First-principles data

formula & space group & system & functional & remark & result \\
\hline
SrNb4O6 & P4/mmm & - & r²SCAN & - & length of lattice vector a 4.172 Å; c-axis lattice parameter 16.236 Å \\
Ru (hcp)/TiN (rock salt, 6 atomic layers)/Ru (hcp) stack in the (0001)/(001)/(0001) orientation & - & listed from the bottom up, matched at 16:11:16 surface cells, strained by up to 2.1%, each crystal's close-packed rows turned from the last one's by 4° then 4° & r²SCAN & an idealized interface; a lower structure may exist & lower ruthenium net Bader charge per unit area -1.4 e/nm²; Q_Bader/A of the TiN 2.7 e/nm²; net charge per unit area of the top Ru from Bader analysis -1.4 e/nm² \\
hcp Ru & P6_3/mmc & titanium substitutional & RPBE & the same calculation in PBEsol missed its lab check & lowest principal value of the force dipole tensor (positive when it dilates the crystal) 2.9 eV; middle principal value of the elastic dipole tensor Pij (positive = expands the crystal) 2.9 eV; highest principal component of the elastic dipole tensor, P_max (positive for expansion of the host) 5.0 eV \\
elementary step SiHOC(CH3)(CHC(CH3)(O))(ads) → acac(ads) + SiH(ads) on the Co(0001) surface & - & acac: acetylacetonate & r2SCAN+rVV10//rev-vdW-DF2 & not checked against measurements & energy of reaction with all species adsorbed separately 0.27 eV \\
amorphous In-Ga-Zn oxide (In:Ga:Zn = 2:1:1) & - & Zn atom (bonded to 4 O; 3.83 Å from the defect) at interstitial H (charge +1; as a hydroxyl; nearest metals Ga at 2.5 Å, Zn at 2.6 Å, In at 2.7 Å, Zn at 2.8 Å and In at 3.0 Å) & r²SCAN & not checked against measurements; a learned potential made the glass; includes a lasting rearrangement of the glass; without the cell's charged background, about 0.2 eV higher per unit of positive charge; with the core hole its sign may differ & initial-state Zn 1s core-level binding energy shift relative to the Zn average in the defect-free film 0.05 eV; initial-state contribution to the Zn 1s binding energy shift, referenced to the same atom with no defect present 0.07 eV \\
mono-Cl-terminated Si(100)-(2×1) (one Cl bonded to each dimer atom) & - & etch step (*Ge)2SiCl2 + HCl(g) → (*Ge)SiCl3 + *GeH (HCl breaking the Si-Ge back bond; once the site has reacted with 1 Cl2; Ge in place of three of the site's Si neighbours), 1.18 nm² cell & r2SCAN+rVV10 & includes the strain of a crowded layer & zero-point correction to the activation barrier from the adsorbed state -0.04 eV; zero-point contribution to the energy of the transition state above the separated reactants -0.02 eV; ZPE correction to the adsorption energy before reaction 0.02 eV; zero-point contribution to the reaction energy, referenced to the separated reactants and taken to the product 0.06 eV \\
fcc Ir & - & vacancy neighboring a molybdenum substitutional, in the lowest form on its migration path & RPBE & a rival form or path lies close; the same calculation in PBEsol missed its lab check & defect relaxation volume -4.6 Å3 \\
a single Pt adatom on bare InP(110) & - & - & rev-vdW-DF2 & the same calculation in r2SCAN+rVV10 missed its lab check on metal adatoms; the adatom is metastable, as it's lower once it enters or rearranges the surface & Eb of the adatom relative to the free atom (negative = bound) -5.035 eV \\
amorphous InGaZnO_x (In/Ga/Zn molar ratio 5/1/3) & - & O atom (bonded to 2 In and 2 Zn; 3.79 Å from the defect) at an O vacancy (charge +2; the missing O was bonded to 1 Ga and 2 Zn; nearest metals Zn at 2.4 Å, Ga at 2.5 Å, Zn at 2.7 Å, Zn at 3.0 Å and Zn at 3.4 Å) & LAK on r2SCAN geometries & such values missed their lab check; a learned potential made the glass; includes a lasting rearrangement of the glass; the sign means little, as η is near 1 & electric quadrupole coupling constant C_Q of the O-17 nucleus -0.94 MHz \\
three-coordinated Si dangling-bond site (all three neighbours Si) near the interface of HfO2/SiO2 on a Si(001) substrate & - & 0.6 Å into the Si from interface 1, the upper (001) face of Si against SiO2 & TASK & one site in one model; the same calculation in HSE06 failed its lab check & thermodynamic charge-state transition energy (0/-1) from the top of the silicon valence band 0.51 eV \\
reaction Cu(CH3)* → Cu* + CH3* on Al-terminated θ-CuAl2(001) & - & - & harmonic transition-state theory on rev-vdW-DF2 & this method missed its lab check on barriers; the saddle has no imaginary mode on a rigid slab & log10(k1/s⁻¹), forward step, T = 200 °C 8.1; log10(k1/s⁻¹), forward step, T = 300 °C 8.7; log10(k1/s⁻¹), forward step, T = 400 °C 9.1 \\
nitrogen incorporated in place of oxygen in an amorphous oxide of In, Ga and Zn in the atomic ratio 1:1:4 & - & at an O site originally bonded to Ga at 1.83 Å, Zn at 1.98 Å, In at 2.05 Å & r²SCAN & a learned potential made the glass; not checked against measurements, and a related check on crystals missed; one site in one model & (+1/-1) charge transition level above the VBM 0.80 eV \\
orthorhombic N2OSi2 & Cmc2_1 & oxygen vacancy neighboring boron at the silicon position, charge 0, spin 1/2, about C1 symmetry, nucleus: N with 3 Si at 1.71 to 1.74 Å, 1.74 Å from the atom with the most spin & HSE06 & - & smallest-magnitude principal value of the ¹⁴N hyperfine tensor 27.2 MHz; ¹⁴N A-tensor eigenvalue of intermediate magnitude 27.6 MHz; principal ¹⁴N hyperfine coupling constant of largest magnitude 37.3 MHz; core-polarization contribution to the ¹⁴N isotropic hyperfine coupling constant -2.58 MHz \\
wurtzite OZn & P6_3mc & oxygen vacancy neighboring the oxygen vacancy, charge +1, spin 1/2, about C1 symmetry, nucleus: Zn with 3 O at 1.93 to 1.94 Å, 3.35 Å from the atom with the most spin & HSE06 & this charge is never the stable one & quadrupole coupling constant of ⁶⁷Zn 44.5 MHz; asymmetry parameter of the electric-field-gradient (EFG) tensor 0.07; net spin within the atom's Voronoi cell 0.160 electrons; local s-channel spin population (PAW-sphere projection) 0.017 electrons; local p-channel spin population (PAW-sphere projection) 0.025 electrons; d-orbital spin population in the atom's PAW sphere 0.006 electrons \\
gas-phase dissociative electron attachment e⁻ + PHEt → PEt + H⁻ & - & - & PBE0-D3(BJ)//ωB97X-D3(BJ) & not checked against measurements & reaction threshold energy from thermochemistry at 0 K 2.55 eV \\
short-circuited SrRuO3/BaTiO3/SrRuO3 (001) capacitor with a tetragonal P4mm film and SrO-terminated electrodes & - & 17 cation planes thick, ending in TiO2, cubic perovskite SrRuO3 strained to fit the film, abrupt single-domain model, with Hf in place of all the outermost cations at its top interface, polarized toward the top interface & RPBE on r2SCAN+rVV10 geometries & the same calculation in HSE06 missed its lab check; a band edge may be pinned at the Fermi level & Schottky barrier for electrons ΦBn (P away from the contact) 0.92 eV; electron barrier Φe at the interface with positive bound polarization charge 0.20 eV; hole barrier height for polarization directed away from the interface 0.97 eV; hole injection barrier at the electrode to which the polarization points 1.69 eV \\
Cl segregant at the Ta-terminated Mo(110)/WC-type TaN(0001) coincidence interface & - & one solute atom per 1.05 nm², matched at 15:14 surface cells, rotated by 0.4°, TaN strained by 1.4% and -0.7% & r²SCAN & not checked against measurements; an idealized interface, with no sites tried inside the TaN & solute segregation energy to the lowest-energy site from a substitutional site in bulk Mo (negative if bound) -0.66 eV \\
an isolated pair of neutral Ag and Ba atoms & - & lowest electronic state found, relative to the separate atoms & scalar-relativistic MP2 & not checked against measurements & V(r = 1 Å) 286.1 eV; V(r = 1.1 Å) 180.3 eV; V(r = 1.2 Å) 115.3 eV; V(r = 1.3 Å) 74.85 eV; V(r = 1.4 Å) 49.12 eV; V(r = 1.5 Å) 32.42 eV \\
amorphous InGaZnO_x (In/Ga/Zn molar ratio 1/1/2) & - & O atom (bonded to 1 In and 2 Zn at 1.94 to 2.17 Å), defect-free, quenched sample 1 & r2SCAN with semicore states & such values missed their lab check; a learned potential made the glass & electric quadrupole coupling constant C_Q of the O-17 nucleus 4.34 MHz \\
P21/c ZrO2 with 3.12% of the cations replaced by Lu and 3.12% by Ta & - & stress-free, one quasi-random Zr30LuTaO64 cell & r2SCAN+rVV10 & - & monoclinic angle β 99.1 deg; average volume per cation 34.99 Å3 \\
gas-phase reaction ZnHEt → ZnEt + H & - & - & ωB97M(2)//PBE0-D3(BJ) & - & enthalpy of bond dissociation at 298 K 329.5 kJ mol⁻¹ \\
intermediate of the gas-phase reaction HfI4 + HOSiH2OSiH2OH → Hf(OSiH2OSiH2OH)I3 + HI & - & singlet, whose only reacting bonds are the old Hf-I and the old H-O and the new Hf-O and the new H-O; path: proton relay through the neighboring OH; second reactant: a molecular model of a pair of neighbouring silanols; surface modeled: silica & PW6B95-D3(BJ)//ωB97X-D3(BJ) & not checked against measurements & ΔH(298 K) relative to separated reactants -52.1 kJ mol⁻¹ \\
alpha-Al2O3 & R-3c & P on Al's site, net spin 1 μB at charge +1 and 0 μB at charge 0 & DD-r2SCAN & one charge is never the lowest (negative U); such values missed their lab check & spectral width of the emission at T = 0 K (e⁻ capture, initial q = +1) 0.92 eV; PL band width W(0 K) for hole capture by the 0 state 0.83 eV \\
gaseous Co(CH2CHCH2)(CO)3 & - & - & ωB97X-D3(BJ) & - & magnitude of the dipole moment 1.75 D \\